formula  symmetry  system  functional  remark  net magnetic moment μ [μ_B/atom]
RuFe₂Pd  P4/mmm  -0.8% uniaxial strain parallel to [100]  DFT-PBEsol  doubtful  0.00
MnFeTe₂  -  free-standing 2D crystal  DFT-PBE  -  0.94
SrV₂As₂  P3̄m1  lattice fixed to that of SrMn₂As₂  DFT-PBEsol  -  0.00
TaNbMo₂Co₈  P3m1  +2% uniaxial strain parallel to [11̄00]  DFT-r2SCAN  doubtful  1.23